{"formula": "amorphous Al2O3 on amorphous InGa3Zn2O8", "case": "Zn atom (bonded to 5 O at 2.00 to 2.27 Å; bonded to the added O; 5.8 Å into the amorphous InGa3Zn2O8 from the interface) at interstitial O (charge 0; 6.4 Å into the amorphous InGa3Zn2O8 from the interface) in a stack", "xc": "HSE", "remark": "one small model of the interface; includes a wider rearrangement of the stack; atoms move off their sites", "IAO atomic charge of zinc in the electronic ground state [e]": 1.53}